Calculated properties

## ScIn2Cu3O6 (#12)
LDA results
energy of mixing from ScCuO2 and InCuO2 in the R-3m structure: 25.36 meV/atom